{"compound": "AlIn2Pt5", "space_group": "Pbam, No. 55", "method": "DFT (r2SCAN)", "ΔHf [eV atom⁻¹]": -0.65}
{"compound": "Ga6V2Hf3", "space_group": "Pmmn, No. 59", "system": "(011) surface plane", "method": "DFT (r2SCAN)", "specific surface energy [J/m2]": 1.76}
{"compound": "RuNd2LiO6", "space_group": "P21/c, No. 14", "method": "r2SCAN+rVV10", "remark": "4f moments left out", "net spin moment [μB per atom]": 0.00}
{"compound": "CaBaSi", "space_group": "Pnma, No. 62", "method": "hybrid DFT (HSE06)", "calculated Eg (direct) [eV]": 0.66, "density [g/cm^3]": 3.43, "E_hull (compound itself excluded from the hull) [meV/atom]": -42}
{"compound": "Ti3FeRbO8", "space_group": "Cm, No. 8", "method": "r2SCAN+U", "volume [Å^3/atom]": 11.9}
{"compound": "Rh3Zr2Hf", "space_group": "Immm, No. 71", "method": "DFT (r2SCAN)", "density [g/cm^3]": 10.37, "E_hull (compound itself excluded from the hull) [meV/atom]": -1, "crystal binding energy relative to isolated atoms [eV atom⁻¹]": 6.59, "D(EF) [per eV per atom]": 0.40}
{"compound": "BiPtMg", "space_group": "F-43m, No. 216", "method": "DFT (r2SCAN)", "elastic shear modulus [GPa]": 33, "elastic modulus [GPa]": 88}
{"compound": "Al8Fe4Lu", "space_group": "I4/mmm, No. 139", "method": "DFT (r2SCAN)", "elastic shear modulus [GPa]": 91, "elastic modulus [GPa]": 218}
{"compound": "InSiTe3", "space_group": "P-31m, No. 162", "system": "(0001) surface plane", "method": "r2SCAN+rVV10", "specific surface energy [J/m2]": 0.14}
{"compound": "Al3Ir2Sr", "space_group": "Cmcm, No. 63", "method": "DFT (r2SCAN)", "elastic shear modulus [GPa]": 51.9, "elastic modulus [GPa]": 135}
{"compound": "PdSi2", "space_group": "Fm-3m", "method": "DFT (r2SCAN)", "ΔHf [eV atom⁻¹]": -0.14}
{"compound": "Sn2Ti3O10", "space_group": "Cmm2, No. 35", "method": "DFT (r2SCAN)", "ΔHf [eV atom⁻¹]": -2.71}